1. Ba6NPd (C2/m), neutral H in an interstitial position, supercell of 32 atoms: WC mean density of states in a window of roughly ±0.4 eV centred on EF 0.782 states/eV per atom
2. Ta2Fe3Ga (P63/mmc): SevenNet-l3i5 (machine-learned potential) B0 179 GPa